Simulation summary

Ba3Hf2O7 (I4/mmm), at 1.5 GPa by DFT-HSE06 -> calculated band gap 5.17 eV
ordered Ge0.375Si0.625 (R3m, #160) by DFT-HSE06 -> calculated band gap 1.09 eV
Mg1 Sc2 Se4, 2D sheet by DFT-r2SCAN -> calculated band gap 1.72 eV
rhombohedral Sb by PBE+SOC (remark: doubtful) -> density of states within about 0.2 eV of the Fermi level 0.082 states/eV per atom
Li2ZrWO6 (R3), -0.5% biaxial strain in the (0001) plane by HSE06@PBE -> calculated band gap 5.06 eV
HfTaZrN3 (P3m1) by DFT-PBEsol -> density of states within about 0.2 eV of the Fermi level 0.355 states/eV per atom
Ba1 I1 N1 Na2 (P4/mmm, #123) by DFT-PBEsol -> lattice constant a 4.943 Å, lattice constant c 5.311 Å, density 4.149 g/cm³, mean distance to the nearest neighbour 2.713 Å
ordered Hf0.8Zr0.2C (R-3m, #166), +2% equibiaxial strain in (0001), other strain components zero by DFT-PBE -> mean distance to the nearest neighbour 2.358 Å, shortest distance from C to its first shell of neighbours 2.354 Å, longest distance from C to its first shell of neighbours 2.378 Å
Ge1 Si5 (P2/m, #10), P = 1 GPa by DFT-PBEsol -> lowest optical phonon at the zone centre (negative if imaginary) 76.77 cm⁻¹
Hg2ZnN2 (I4/mmm) by DFT-PBE -> density of states within about 0.2 eV of the Fermi level 0.232 states/eV per atom
face-centered cubic Co by DFT-PBE -> bulk modulus 212 GPa [experimental value: bulk modulus = 187 GPa (fcc)]
Au1 Cd1 Sb1 (P4/nmm, #129) by DFT (LDA) -> density of states at the Fermi level 0.289 states/eV per atom